Calculated properties

Nb3Te4S2 [C2/m] | r2SCAN+rVV10, quasi-harmonic to first order | mean linear CTE (300–1000 K, r2SCAN): 17.5 10⁻⁶/K | r2SCAN thermal pressure coefficient at room temperature: 1.41 MPa/K | thermodynamic Gruneisen parameter γth at room temperature from the r2SCAN meta-GGA: 0.90 | direction-averaged linear expansion coefficient αL(300 K) computed with the r2SCAN functional: 16.8 10⁻⁶/K
Zr8GeSi7 [P-1] | r2SCAN, quasi-harmonic to first order | mean linear CTE (300–1000 K, r2SCAN): 8.37 10⁻⁶/K | r2SCAN thermal pressure coefficient at room temperature: 3.30 MPa/K | r2SCAN lattice thermal expansion coefficient (1/a)(da/dT) at room temperature: 7.8 10⁻⁶/K | coefficient of thermal expansion αb in the b direction at room temperature calculated with r2SCAN: 7.8 10⁻⁶/K | r²SCAN linear thermal expansion coefficient αc at room temperature: 7.4 10⁻⁶/K
VGaF6 [R-3] | r2SCAN+rVV10, quasi-harmonic to first order | mean linear CTE (300–1000 K, r2SCAN): 19.5 10⁻⁶/K | r2SCAN thermal pressure coefficient at room temperature: 1.86 MPa/K | average Grüneisen parameter at room temperature from dispersion-corrected r2SCAN: 0.648 | direction-averaged linear expansion coefficient αL(300 K) computed with the r2SCAN functional: 17.3 10⁻⁶/K
GaZnAsS [R3m] | r2SCAN+rVV10, quasi-harmonic to first order | mean linear CTE (300–1000 K, r2SCAN): 7.7 10⁻⁶/K | r2SCAN thermal pressure coefficient at room temperature: 1.58 MPa/K | thermodynamic Gruneisen parameter γth at room temperature from the r2SCAN meta-GGA: 0.88 | direction-averaged linear expansion coefficient αL(300 K) computed with the r2SCAN functional: 7.0 10⁻⁶/K
Ge3AsP2 [C2/m] | r2SCAN+rVV10, quasi-harmonic to first order | mean linear CTE (300–1000 K, r2SCAN): 6.6 10⁻⁶/K | r2SCAN thermal pressure coefficient at room temperature: 0.40 MPa/K | thermodynamic Gruneisen parameter γth at room temperature from the r2SCAN meta-GGA: 0.24 | direction-averaged linear expansion coefficient αL(300 K) computed with the r2SCAN functional: 6.3 10⁻⁶/K | r2SCAN lattice thermal expansion coefficient (1/a)(da/dT) at room temperature: 7.7 10⁻⁶/K | coefficient of thermal expansion αb in the b direction at room temperature calculated with r2SCAN: 5.5 10⁻⁶/K
SbTe [P-3m1] | r2SCAN+rVV10, quasi-harmonic to first order | mean linear CTE (300–1000 K, r2SCAN): 15.1 10⁻⁶/K | r2SCAN thermal pressure coefficient at room temperature: 1.33 MPa/K | thermodynamic Gruneisen parameter γth at room temperature from the r2SCAN meta-GGA: 1.06 | vdW-corrected r2SCAN CLTE at room temperature, averaged over the three axes: 15.15 10⁻⁶/K
pilsenite (Bi4Te3) | r2SCAN+rVV10, quasi-harmonic to first order | mean linear CTE (300–1000 K, r2SCAN): 13.7 10⁻⁶/K | r2SCAN thermal pressure coefficient at room temperature: 1.32 MPa/K | thermodynamic Gruneisen parameter γth at room temperature from the r2SCAN meta-GGA: 1.13 | direction-averaged linear expansion coefficient αL(300 K) computed with the r2SCAN functional: 13.6 10⁻⁶/K